Calculated properties

According to r²SCAN on r²SCAN+rVV10 geometries, a Si atom (in Cl3Si; bonded to 3 Cl, and to O of the surface) of the adsorbed product of the step Si2Cl6 → SiCl3* + SiCl3* (SiCl3 = trichlorosilyl) on bare w-ZnO(10-10) (at a coverage of 0.75/nm²) (remark: the product may have lower forms) has a Q_Bader of Si (ground state) of 2.98 e, a Bader charge of Si with the core hole (hole charge included) of 2.62 e and a screening electrons gained by the adsorbate with the core hole (Bader count, which overstates charge transfer) of 0.31.